Calculated properties

| Compound | Case | Functional | Remark | Result |
|---|---|---|---|---|
| Se_N at an interfacial N dangling bond with Si2Al back-bonds in Si₃N₄ on the polar faces of Al₀.₂₅Ga₀.₇₅N | 1.1 Å into amorphous Si₃N₄ from interface 1 (metal-polar Al₀.₂₅Ga₀.₇₅N(0001)/Si₃N₄) | HSE | one site in one model; this method missed its lab check | A_iso(14N) of the atom with the highest spin population, q = +1 17.5 MHz |
| N replacing O, plus added H, near the interface of an amorphous HfO₂ layer on amorphous InGaZn₄O₇ | 6.7 Å into the a-InGaZn₄O₇ from interface 1 | HSE | one site in one model; the passivant doesn't stay bonded at the defect; its depth differs with its charge; this method missed its lab check | A_iso(14N) of the atom with the highest spin population, q = +5 37.3 MHz |
| Ga vacancy point defect near the junction of GaN(0001) and Al₀.₅Ga₀.₅N lattice-coherent with it in the plane | 1.6-Å depth in GaN relative to interface 2, (0001̄) (N-polar) GaN face adjoining Al₀.₅Ga₀.₅N, bonded to 4 N atoms | HSE | one site in one model; the defect moves or rebonds away from this site; this method missed its lab check | A_iso(14N) of the atom with the highest spin population, q = +4 31.2 MHz |
| N replacing O near the interface between an Al₂O₃ overlayer and Al₀.₂₅Ga₀.₇₅N(0001) | Ga-face (0001) Al₀.₂₅Ga₀.₇₅N against a-Al₂O₃, interface 1, 0.7 Å into the amorphous side, local environment 2 Al + 1 Ga | HSE | one site in one model; this method missed its lab check | A_iso(14N) of the atom with the highest spin population, q = 0 23.5 MHz |